Computed values

Calculations on In2GaAsSb2 (P3m1) (+1.5% (0001) biaxial strain, out-of-plane dimension fixed) with SG4 (remark: without LO-TO splitting) yield a highest zone-center phonon of 206 cm⁻¹.